Simulation summary

At the LDA level, In2Al4Se5S [Cm] (remark: doubtful: it includes the strain energy of another functional's geometry) shows a mixing energy relative to InAl$_2$S$_3$ and InAl$_2$Se$_3$ in the C2/m structure of -2.933 meV/atom.